Computed values

Formula, Space group, Functional, Result
La2ZrCo9, R-3m, r²SCAN, number of electrons in occupied 5d states per La atom 2.7; centre of gravity of the occupied La 5d states with respect to the Fermi energy -2.53 eV; number of electrons in occupied 4f states per La atom 0.3; centre of gravity of the occupied La 4f states with respect to the Fermi energy -1.55 eV; number of electrons in occupied 4d states per Zr atom 3.0; centre of gravity of the occupied Zr 4d states with respect to the Fermi energy -2.64 eV
SrCu2Ga3, "P6/mmm, No. 191", r²SCAN, number of electrons in occupied 3d states per Cu atom 9.7; centre of gravity of the occupied Cu 3d states with respect to the Fermi energy -3.38 eV; number of electrons in occupied 4s states per Ga atom 1.2; centre of gravity of the occupied Ga 4s states with respect to the Fermi energy -6.62 eV; number of electrons in occupied 4p states per Ga atom 2.6; centre of gravity of the occupied Ga 4p states with respect to the Fermi energy -3.21 eV
La3PdGa3, C2/m, r²SCAN, number of electrons in occupied 5d states per La atom 2.0; centre of gravity of the occupied La 5d states with respect to the Fermi energy -1.73 eV; number of electrons in occupied 4f states per La atom 0.1; centre of gravity of the occupied La 4f states with respect to the Fermi energy -1.19 eV; number of electrons in occupied 4d states per Pd atom 9.2; centre of gravity of the occupied Pd 4d states with respect to the Fermi energy -3.14 eV
RbK2GaI4, "P2/m, No. 10", r2SCAN+rVV10, number of electrons in occupied 4p states per Rb atom 6.0; normalized first moment of the occupied Rb 4p projected density of states about the VBM -9.86 eV; number of electrons in occupied 3p states per K atom 6.0; normalized first moment of the occupied K 3p projected density of states about the VBM -12.89 eV; number of electrons in occupied 4s states per Ga atom 2.0; normalized first moment of the occupied Ga 4s projected density of states about the VBM -3.11 eV
Ti4MnRh5, "P4/mmm, No. 123", r²SCAN, number of electrons in occupied 3d states per Ti atom 2.7; centre of gravity of the occupied Ti 3d states with respect to the Fermi energy -2.95 eV; number of electrons in occupied 3d states per Mn atom 5.5; centre of gravity of the occupied Mn 3d states with respect to the Fermi energy -3.26 eV; number of electrons in occupied 4d states per Rh atom 8.3; centre of gravity of the occupied Rh 4d states with respect to the Fermi energy -3.55 eV
CaMn4S8, "R-3m, No. 166", r²SCAN, number of electrons in occupied 3d states per Mn atom 5.2; centre of gravity of the occupied Mn 3d states with respect to the Fermi energy -3.87 eV; number of electrons in occupied 3p states per S atom 4.8; centre of gravity of the occupied S 3p states with respect to the Fermi energy -3.62 eV
C16H16N2O2Pd, "P21/c, No. 14", r2SCAN+rVV10, number of electrons in occupied 2p states per N atom 3.4; normalized first moment of the occupied N 2p projected density of states about the VBM -5.63 eV; number of electrons in occupied 1s states per H atom 0.7; normalized first moment of the occupied H 1s projected density of states about the VBM -6.28 eV; number of electrons in occupied 4d states per Pd atom 8.6; normalized first moment of the occupied Pd 4d projected density of states about the VBM -2.16 eV
PbTa2V2O11, "R-3m, No. 166", r²SCAN, number of electrons in occupied 6s states per Pb atom 1.9; normalized first moment of the occupied Pb 6s projected density of states about the VBM -5.24 eV; number of electrons in occupied 6p states per Pb atom 0.7; normalized first moment of the occupied Pb 6p projected density of states about the VBM -3.10 eV; number of electrons in occupied 5d states per Ta atom 2.3; normalized first moment of the occupied Ta 5d projected density of states about the VBM -3.80 eV
Ba4Sb4Se11, "Pnnm, No. 58", r2SCAN+rVV10, number of electrons in occupied 5p states per Ba atom 6.0; normalized first moment of the occupied Ba 5p projected density of states about the VBM -12.70 eV; number of electrons in occupied 5s states per Sb atom 1.8; normalized first moment of the occupied Sb 5s projected density of states about the VBM -8.52 eV; number of electrons in occupied 5p states per Sb atom 2.6; number of electrons in occupied 4p states per Se atom 4.8
Fr6Zn2O5, "Cm, No. 8", r2SCAN+rVV10, number of electrons in occupied 3d states per Zn atom 9.9; normalized first moment of the occupied Zn 3d projected density of states about the VBM -5.10 eV; number of electrons in occupied 2p states per O atom 5.4; normalized first moment of the occupied O 2p projected density of states about the VBM -1.21 eV
IrTeSe2, "P1, No. 1", r²SCAN, number of electrons in occupied 5d states per Ir atom 7.8; centre of gravity of the occupied Ir 5d states with respect to the Fermi energy -3.22 eV; number of electrons in occupied 5s states per Te atom 1.9; centre of gravity of the occupied Te 5s states with respect to the Fermi energy -11.92 eV; number of electrons in occupied 5p states per Te atom 3.9; centre of gravity of the occupied Te 5p states with respect to the Fermi energy -3.92 eV
Mn4Ga2CN, "P-3m1, No. 164", r²SCAN, number of electrons in occupied 2p states per C atom 3.4; centre of gravity of the occupied C 2p states with respect to the Fermi energy -5.37 eV; number of electrons in occupied 2p states per N atom 4.4; centre of gravity of the occupied N 2p states with respect to the Fermi energy -5.71 eV
Ca2NiGe3, Fmmm, r²SCAN, number of electrons in occupied 3d states per Ni atom 9.0; centre of gravity of the occupied Ni 3d states with respect to the Fermi energy -1.66 eV; number of electrons in occupied 4s states per Ge atom 1.5; centre of gravity of the occupied Ge 4s states with respect to the Fermi energy -8.73 eV; number of electrons in occupied 4p states per Ge atom 3.4; centre of gravity of the occupied Ge 4p states with respect to the Fermi energy -2.78 eV
Cu2Mn3V(PO4)6, P1, r2SCAN+U, number of electrons in occupied 3d states per Cu atom 9.2; normalized first moment of the occupied Cu 3d projected density of states about the VBM -4.28 eV; number of electrons in occupied 3d states per Mn atom 4.8; normalized first moment of the occupied Mn 3d projected density of states about the VBM -4.13 eV; number of electrons in occupied 3d states per V atom 2.9; normalized first moment of the occupied V 3d projected density of states about the VBM -3.64 eV
LaPtAuGa2, "P4/nmm, No. 129", r²SCAN, number of electrons in occupied 5d states per La atom 2.0; centre of gravity of the occupied La 5d states with respect to the Fermi energy -2.70 eV; number of electrons in occupied 4f states per La atom 0.2; centre of gravity of the occupied La 4f states with respect to the Fermi energy -2.05 eV; number of electrons in occupied 5d states per Pt atom 9.0; centre of gravity of the occupied Pt 5d states with respect to the Fermi energy -3.54 eV
K6PbO5, I4mm, r²SCAN, number of electrons in occupied 3p states per K atom 6.0; normalized first moment of the occupied K 3p projected density of states about the VBM -12.97 eV; number of electrons in occupied 6s states per Pb atom 1.2; normalized first moment of the occupied Pb 6s projected density of states about the VBM -6.60 eV; number of electrons in occupied 6p states per Pb atom 1.0; normalized first moment of the occupied Pb 6p projected density of states about the VBM -2.10 eV
Ag2BiGeSe4, "Pmn21, No. 31", r2SCAN+rVV10, number of electrons in occupied 4s states per Ge atom 1.4; centre of gravity of the occupied Ge 4s states with respect to the Fermi energy -10.28 eV; number of electrons in occupied 4p states per Ge atom 2.2; number of electrons in occupied 4p states per Se atom 4.5; centre of gravity of the occupied Se 4p states with respect to the Fermi energy -3.82 eV
Au6Ge2Sb, "C2/m, No. 12", r²SCAN, number of electrons in occupied 5s states per Sb atom 1.8; centre of gravity of the occupied Sb 5s states with respect to the Fermi energy -9.41 eV; number of electrons in occupied 5p states per Sb atom 3.3; centre of gravity of the occupied Sb 5p states with respect to the Fermi energy -3.95 eV
Sc2MnPt3Si4, "P-4m2, No. 115", r²SCAN, number of electrons in occupied 3d states per Sc atom 1.8; centre of gravity of the occupied Sc 3d states with respect to the Fermi energy -2.21 eV; number of electrons in occupied 3d states per Mn atom 5.7; centre of gravity of the occupied Mn 3d states with respect to the Fermi energy -3.02 eV; number of electrons in occupied 5d states per Pt atom 8.9; centre of gravity of the occupied Pt 5d states with respect to the Fermi energy -4.76 eV
Sc3Pd2Pt, "P-3m1, No. 164", r²SCAN, number of electrons in occupied 3d states per Sc atom 1.8; centre of gravity of the occupied Sc 3d states with respect to the Fermi energy -2.69 eV; number of electrons in occupied 4d states per Pd atom 9.3; centre of gravity of the occupied Pd 4d states with respect to the Fermi energy -3.67 eV; number of electrons in occupied 5d states per Pt atom 9.0; centre of gravity of the occupied Pt 5d states with respect to the Fermi energy -3.95 eV
RhPSe, Pbca, r²SCAN, number of electrons in occupied 4d states per Rh atom 8.2; normalized first moment of the occupied Rh 4d projected density of states about the VBM -2.91 eV; number of electrons in occupied 3p states per P atom 3.3; normalized first moment of the occupied P 3p projected density of states about the VBM -3.94 eV; number of electrons in occupied 4p states per Se atom 4.3; normalized first moment of the occupied Se 4p projected density of states about the VBM -3.84 eV
TiIr2Be, Fm-3m, r²SCAN, number of electrons in occupied 3d states per Ti atom 2.8; centre of gravity of the occupied Ti 3d states with respect to the Fermi energy -3.91 eV; number of electrons in occupied 5d states per Ir atom 7.9; centre of gravity of the occupied Ir 5d states with respect to the Fermi energy -4.12 eV
CaMg7Ag5, Imm2, r²SCAN, number of electrons in occupied 4d states per Ag atom 9.9; centre of gravity of the occupied Ag 4d states with respect to the Fermi energy -5.21 eV
Fr2BaP2O6, R-3m, r²SCAN, number of electrons in occupied 5p states per Ba atom 5.9; normalized first moment of the occupied Ba 5p projected density of states about the VBM -11.09 eV; number of electrons in occupied 3p states per P atom 1.5; normalized first moment of the occupied P 3p projected density of states about the VBM -4.99 eV; number of electrons in occupied 2p states per O atom 5.2; normalized first moment of the occupied O 2p projected density of states about the VBM -2.59 eV